With PET-OMAD-S (machine-learned potential), we obtain for Au7Ag2In2 in C2/m a volume of 18.6 Å³ per atom. Calculations on CdHg3SSe3 in Amm2 with r²SCAN yield a volume of 28.6 Å³ per atom.